Calculated properties

PBE0-D3(BJ)/SMD//B3LYP-D4 with no outer waters gives the aqueous conversion of [Ru(N2H4)(H2O)5]³⁺ (octahedral, doublet, ligand bound by 1 amine N) to [Ru(N2H5)(OH)(H2O)4]³⁺ (octahedral, doublet, ligand bound by 1 amine N, protonated at amine N) (balanced by liquid water; ligand, in any protonation state: hydrazine) (remark: not checked against measurements) a change in standard Gibbs free energy at 25 °C of -9.7 kJ mol⁻¹. r²SCAN predicts that H at an interstitial site in c-boron nitride (charge -1, atom: B with 1 H at 1.18 Å and 4 N at 1.57 to 1.98 Å, 1.2 Å from the defect) has a ground-state Bader charge of B of 2.10 e and a change in B Bader charge relative to the perfect crystal of -0.09 e. RPBE//r2SCAN+rVV10 gives the etch step Cl(g) → Cl (on its neighbour Si), with none of the surface's bonds parted (the first reaction of Cl• near the Si-Si back bond of (*Si)2SiCl2; once the site has reacted with 1 HCl) on Si(100)-(2×1), with one H on each dimer atom (1.18 nm² cell) (remark: r2SCAN+rVV10 missed its lab check on barriers; a barrierless path may exist; a structure isn't fully relaxed; another bond may react more easily; its electronic state is in doubt; semilocal DFT tends to lower or remove radicals' barriers; the etchant has already bound at the start; the saddle covers only part of the step; the saddle may be that of another motion) an activation energy of the reverse reaction of 0.10 eV. optB88-vdW//rev-vdW-DF2 predicts that Ir(CH3NC(CH3)NCH2) on the Al/Ir-terminated IrAl(110) surface (remark: the same calculation in rev-vdW-DF2 missed its lab check) has a formation energy referenced to solid Ir and gas-phase CH4, NH3 and H2 of 4.74 eV. ωB97M-V//r2SCAN+rVV10 predicts that XeF2 adsorbed on hydroxylated m-ZrO2(-111), 4.5 bridging OH nm⁻² (non-dissociative adsorption, θ = 0.75 nm⁻²) (remark: not checked against measurements; at best metastable, as a reacted form is lower in r2SCAN+rVV10) has an adsorption energy, negative when adsorption is favourable of -0.85 eV. GGA-PBEsol gives a Si-site vacancy in pentamolybdenum trisilicide (Mo5Si3) (I4/mcm) (remark: the same calculation in r2SCAN missed its lab check on diffusion in compounds) an effective defect formation energy in the stoichiometric compound at 300 °C of 1.68 eV. PBE0-D3(BJ)//ωB97X-D3(BJ) gives the gas-phase dissociative ionization e⁻ + [TaF5]2 → TaF5⁺ + TaF5 + 2 e⁻ (remark: not checked against measurements) a thermodynamic threshold energy at 0 K of 14.24 eV. r2SCAN+rVV10 gives tricarbonyl(trimethylenemethane)ruthenium adsorbed on a full inhibitor layer of (dimethylamino)trimethylsilane (bound by SiMe3(NMe2) + H* → SiC3H9* + C2H7N; 2.5 per nm²), less one molecule per cell, on amorphous HfO2 surface bearing 6.7 OH groups per nm² (1.19 nm² of surface per supercell) (remark: not checked against measurements; one patch of a glass that a learned potential made) a molecular ΔE_ads (negative for binding) of -0.78 eV. LC-ωPBE-D3(BJ)/SMD//B3LYP-D4 gives NH3-mediated hydrolytic cleavage of the Si–Si bond of the silicon model cluster Si(SiH3)(OH)2-SiH3 in water (plus 3 explicit H2O, etchant conc. 1 M, proceeding associatively) (remark: this method missed its lab check) a Gibbs free energy of the reactant complex relative to the separated reactants at 25 °C of 12.3 kJ mol⁻¹, a relative Gibbs energy of TS1 (Si-O bond forming and H transfer, 25 °C, separated reactants taken as zero) of 50.7 kJ mol⁻¹, a relative Gibbs energy of the intermediate adduct (25 °C, separated reactants taken as zero) of 43.7 kJ mol⁻¹ and a Gibbs free energy change from the separated reactants to the product complex at 25 °C of -79.0 kJ mol⁻¹. r2SCAN+rVV10 predicts that a cluster of 2 Co atoms on Ru(0001) precovered with 0.25 ML of O at hcp sites in a (2×2) pattern (minimum-energy configuration found, non-reacted with the surface) (remark: this method missed its lab check; rests on an intact structure that is metastable against reacting with the surface; the slab's magnetism may be an artefact) has an energy per atom to break the cluster up completely into isolated adatoms on the surface of 0.32 eV, an adatom detachment energy (one atom, final state an isolated adatom) of 0.63 eV and a cohesive energy per atom of the adsorbed cluster, including its bonding to the surface, vs. free atoms (positive = bound) of 3.74 eV. r2SCAN ΔSCF on r2SCAN+rVV10 geometries gives a surface N atom (bonded to 5 Ta, and to Hf of the adsorbate; 0.5 Å below the adsorbate-free surface's top heavy atom) beside intact adsorbed HfCl4 on clean, distorted cubic TaN(100) surface (adsorbed at an areal density of 0.65/nm²) (remark: its lab check passed, but had no case like this; the thin slab distorts; the surface is metastable, as it has a lower form; the slab is probably too thin, so it may be 0.4 eV off) a N 1s binding energy (referenced to the Fermi level, calibrated to one measured line) of 398.31 eV, a ΔE_B(N 1s) relative to the substrate line of -0.11 eV, a N 1s initial-state shift vs. the substrate line of -0.18 eV and a N 1s XPS shift due to final-state effects, measured from the substrate's own peak of 0.07 eV. HSE06 on r2SCAN geometries gives an O atom (bonded to 1 In, 1 Ga and 1 Zn; 3.88 Å from the defect) at interstitial H (charge +1; as a hydroxyl; nearest metals Ga at 2.4 Å, Zn at 2.6 Å, In at 2.7 Å, Ga at 2.8 Å and In at 2.9 Å) in amorphous indium gallium zinc oxide with an atomic ratio of In:Ga:Zn = 2:2:1 (remark: such values missed their lab check; a learned potential made the glass) a C_Q(¹⁷O) of 4.97 MHz. RPBE on r2SCAN+rVV10 geometries gives one Ca atom on free-standing graphene with a four-atom hole (one C and its three neighbours) (remark: the same calculation in r2SCAN+rVV10 missed its lab check) an E_b at the lowest-energy site, relative to the free atom (positive = bound) of 3.09 eV, a penetration transition-state energy vs. free atom of -2.03 eV, a relative energy of the deepest site (zero: adatom on pristine sheet) of -2.73 eV and a transition-state energy for passing through the sheet, relative to an adatom on the pristine sheet of -1.67 eV. r2SCAN+rVV10 predicts that the reaction O-H* + Hf(NMe2)4 → O-Hf(NMe2)3* + HNMe2 (Hf(NMe2)4 = tetrakis(dimethylamido)hafnium) at a full inhibitor layer of ethanol (bound by EtOH + OH* → C2H5O* + H2O; 3.4 per nm²) on amorphous MoO3 with 4.1 OH/nm² (model of the native oxide on Mo) (1.46 nm² of surface per supercell) (remark: not checked against measurements; from a constrained structure, not a true saddle; may be too low, as electrons probably enter the slab's coarsely sampled conduction band; one patch of a glass that a learned potential made) has an energy of the transition state with respect to the separated reactants of -0.99 eV and a reaction barrier from the adsorbed state of 0.89 eV. r2SCAN-D4//ωB97X-D3(BJ) predicts that Br⁻ formation from gaseous NbOBr by electron-induced ion-pair dissociation, leaving NbO⁺ (remark: not checked against measurements) has a thermodynamic threshold energy at 0 K of 8.06 eV. optB88-vdW//rev-vdW-DF2 predicts that MoOI on tetragonal MoSi2(112) with Si termination (remark: the same calculation in rev-vdW-DF2 missed its lab check on binding energies) has a harmonic ΔG_ads at 200 °C, 10 Pa of -4.28 eV, a harmonic ΔG_ads at 300 °C, 10 Pa of -3.97 eV and a harmonic ΔG_ads at 400 °C, 10 Pa of -3.67 eV. ωB97M-V/C-PCM//B3LYP-D4 gives the aqueous-phase attack of the HF2⁻ ion that cleaves the Si–N bond of Si(NH2)2F-NHSiH3 (a cluster representing silicon nitride) (with 4 extra explicit water molecules and 1 M etchant, via an associative route other than the lowest route identified) (remark: this method missed its lab check; ωB97M-V's Si-N barriers are far below those from measured etch rates) a Gibbs free energy barrier at 25 °C (largest rise from the reactants or any preceding minimum) of 49.5 kJ mol⁻¹. r2SCAN + Boltzmann transport with a constant mean free path gives Y2RhSi3 (P63/mmc) (r2SCAN structure) (remark: this method missed its lab check) a 295 K ordinary Hall coeff. (low field, B along a, − for electrons, + for holes) of 1.43 ×10⁻¹⁰ m³/C, an ordinary Hall coefficient R_0 in the low-field limit (T = 295 K, H ∥ c, negative for electrons) of 20.9 ×10⁻¹⁰ m³/C and an ordinary ⟨R_H⟩ (295 K, B → 0, orientation average) of 7.91 ×10⁻¹⁰ m³/C. ωB97X-D3(BJ) gives gaseous FeI3⁻ (quintet, anion of: iron triiodide) an E_ZPE of 0.052 eV. r²SCAN gives an O atom (bonded to 2 In and 1 Ga; 2.94 Å from the defect) at an O vacancy (charge +2; the missing O was bonded to 2 In and 1 Ga; nearest metals In at 2.2 Å, In at 2.4 Å, Ga at 2.8 Å, Ga at 3.1 Å and Ga at 3.4 Å) in amorphous indium-gallium oxide (1:1 In:Ga) (remark: such values missed their lab check; a learned potential made the glass; includes a lasting rearrangement of the glass) a C_Q(¹⁷O) of 6.01 MHz and an EFG asymmetry parameter η of 0.36. r²SCAN gives a Ga atom (neighbours O at 1.85, 1.86 and 1.90 Å; nearest metal Zn at 2.85 Å; 3.9 Å from the defect) with the most spin in its sphere at an O vacancy holding one H (charge 0; as H on metal; the missing O was bonded to 4 Zn; nearest metals Zn at 1.7 Å, Zn at 2.0 Å, Zn at 2.3 Å, Zn at 2.7 Å and Zn at 3.2 Å) in amorphous gallium-zinc oxide (1:2 Ga:Zn) (remark: a learned potential made the glass; it may ionize in a larger cell; this form is never the stable one in HSE06) a site-projected s spin magnetisation (PAW sphere) of 0.139 electrons, a spin-up minus spin-down p occupancy of the atom's PAW sphere of 0.118 electrons and an atomic d spin population ρ_d within the PAW radius of 0.001 electrons. r2SCAN-D4//ωB97X-D3(BJ) predicts that the gas-phase dissociative electron attachment e⁻ + Al(OEt)3 → Al(OEt)2⁻ + OEt (remark: not checked against measurements; a structure keeps a stray imaginary mode) has a thermodynamic threshold energy at 0 K of 3.21 eV. r2SCAN with spin–orbit coupling + Boltzmann transport with a constant mean free path predicts that LaOs2Si2 (I4/mmm) (r2SCAN-relaxed structure) (remark: the same calculation in r2SCAN missed its lab check; so anisotropic that a polycrystal's value can lie far from the mean) has a 295 K ordinary Hall coeff. (low field, B along a, − for electrons, + for holes) of 3.50 ×10⁻¹⁰ m³/C, an ordinary Hall coefficient R_0 in the low-field limit (T = 295 K, H ∥ c, negative for electrons) of 2.00 ×10⁻¹⁰ m³/C and an ordinary ⟨R_H⟩ (295 K, B → 0, orientation average) of 3.00 ×10⁻¹⁰ m³/C. r²SCAN predicts that hexagonal wurtzite AlN having Be on 6.25% of its cation sites and compensating vacancies on 2.08% of its N sites (zero external stress, random alloy modelled by one Al45Be3N47 SQS) (remark: the same calculation in r2SCAN+rVV10 missed its lab check) has a k_t^2 of 6.9 %.